First-principles data

r2SCAN gives Nb4VRu5 in P4/mmm a mean interband ε″ (800–2500 nm) of 42. r2SCAN shifted to the HSE06 gap predicts that SrCaMnS3 in Pnma has a RI at 589 nm (along a) of 2.35, a refractive index along the b axis at 589 nm of 2.37 and a refractive index for 589 nm light polarised parallel to the c-axis of 2.33. HSE06 gives ordered In0.5Al0.5S in C2/c a calculated E_g of 0.94 eV. r2SCAN predicts that ZrNi2Pt in Cmcm has an average volume per atom of 14.1 Å³ per atom.